1. NiRhF6 (R-3), (0001) surface, ending in Ni over 3 F, from the bulk band edges: HSE06 ionization potential 11.3 eV